Simulation summary

## tetragonal LaScO2S in P4mm
r²SCAN shifted to the HSE06 gap results
threshold energy for direct absorption of 1 per micrometer: 4.77 eV
computed blueshift of the absorption onset from the bandgap: 0.41 eV
threshold energy for direct absorption of 10 per micrometer: 5.22 eV
coefficient of direct absorption for 589 nm light: 0.00 per μm
ideal solar cell efficiency for a 0.5 μm thick absorber with direct absorption only: 0.0 %

## C16H13Br4N in P-1
r²SCAN+rVV10 shifted to the HSE06 gap results
threshold energy for direct absorption of 1 per micrometer: 3.49 eV
computed blueshift of the absorption onset from the bandgap: 0.10 eV
threshold energy for direct absorption of 10 per micrometer: 3.70 eV
coefficient of direct absorption for 589 nm light: 0.00 per μm
ideal solar cell efficiency for a 0.5 μm thick absorber with direct absorption only: 1.3 %

## rhombohedral LiPb2GaCl6 in R3
r²SCAN+rVV10 shifted to the HSE06 gap results
threshold energy for direct absorption of 1 per micrometer: 3.88 eV
computed blueshift of the absorption onset from the bandgap: 0.15 eV
threshold energy for direct absorption of 10 per micrometer: 3.94 eV
coefficient of direct absorption for 589 nm light: 0.00 per μm
ideal solar cell efficiency for a 0.5 μm thick absorber with direct absorption only: 0.1 %

## trigonal CaPd(PO4)2 in P-3
r²SCAN shifted to the HSE06 gap results
threshold energy for direct absorption of 1 per micrometer: 3.29 eV
computed blueshift of the absorption onset from the bandgap: 0.13 eV
threshold energy for direct absorption of 10 per micrometer: 3.30 eV
coefficient of direct absorption for 589 nm light: 0.00 per μm
ideal solar cell efficiency for a 0.5 μm thick absorber with direct absorption only: 2.2 %

## triclinic C18H14AuCl2PS in P-1
r²SCAN+rVV10 shifted to the HSE06 gap results
threshold energy for direct absorption of 1 per micrometer: 3.60 eV
computed blueshift of the absorption onset from the bandgap: 0.06 eV
threshold energy for direct absorption of 10 per micrometer: 3.97 eV
coefficient of direct absorption for 589 nm light: 0.00 per μm
ideal solar cell efficiency for a 0.5 μm thick absorber with direct absorption only: 0.7 %

## triclinic Na6Co(SO4)4·4H2O in P-1
r²SCAN+U shifted to the HSE06 gap results
threshold energy for direct absorption of 1 per micrometer: 5.81 eV
computed blueshift of the absorption onset from the bandgap: 0.70 eV
threshold energy for direct absorption of 10 per micrometer: 7.04 eV
coefficient of direct absorption for 589 nm light: 0.00 per μm
ideal solar cell efficiency for a 0.5 μm thick absorber with direct absorption only: 0.0 %

## RbBiGeO4 in P21/m
r²SCAN shifted to the HSE06 gap results
threshold energy for direct absorption of 1 per micrometer: 4.57 eV
computed blueshift of the absorption onset from the bandgap: 0.03 eV
threshold energy for direct absorption of 10 per micrometer: 5.03 eV
coefficient of direct absorption for 589 nm light: 0.00 per μm
ideal solar cell efficiency for a 0.5 μm thick absorber with direct absorption only: 0.0 %

## HfO2 in P21212
r²SCAN shifted to the HSE06 gap results
threshold energy for direct absorption of 1 per micrometer: 6.00 eV
computed blueshift of the absorption onset from the bandgap: 0.23 eV
threshold energy for direct absorption of 10 per micrometer: 6.69 eV
coefficient of direct absorption for 589 nm light: 0.00 per μm
ideal solar cell efficiency for a 0.5 μm thick absorber with direct absorption only: 0.0 %

## tetragonal LuAsO4 in I4_1/amd
r²SCAN shifted to the HSE06 gap results
threshold energy for direct absorption of 1 per micrometer: 6.21 eV
computed blueshift of the absorption onset from the bandgap: 0.23 eV
threshold energy for direct absorption of 10 per micrometer: 7.06 eV
coefficient of direct absorption for 589 nm light: 0.00 per μm
ideal solar cell efficiency for a 0.5 μm thick absorber with direct absorption only: 0.0 %

## C17H15N3 in P-1
r²SCAN+rVV10 shifted to the HSE06 gap results
threshold energy for direct absorption of 1 per micrometer: 3.00 eV
computed blueshift of the absorption onset from the bandgap: 0.11 eV
threshold energy for direct absorption of 10 per micrometer: 3.11 eV
coefficient of direct absorption for 589 nm light: 0.00 per μm
ideal solar cell efficiency for a 0.5 μm thick absorber with direct absorption only: 3.9 %

## C3H5N2O4PZn in P21/c
r²SCAN+rVV10 shifted to the HSE06 gap results
threshold energy for direct absorption of 1 per micrometer: 6.13 eV
computed blueshift of the absorption onset from the bandgap: 0.16 eV
threshold energy for direct absorption of 10 per micrometer: 6.17 eV
coefficient of direct absorption for 589 nm light: 0.00 per μm
ideal solar cell efficiency for a 0.5 μm thick absorber with direct absorption only: 0.0 %

## monoclinic C2H8CaN8O6 in C2/c
r²SCAN+rVV10 shifted to the HSE06 gap results
threshold energy for direct absorption of 1 per micrometer: 4.67 eV
computed blueshift of the absorption onset from the bandgap: 0.09 eV
threshold energy for direct absorption of 10 per micrometer: 4.67 eV
coefficient of direct absorption for 589 nm light: 0.00 per μm
ideal solar cell efficiency for a 0.5 μm thick absorber with direct absorption only: 0.0 %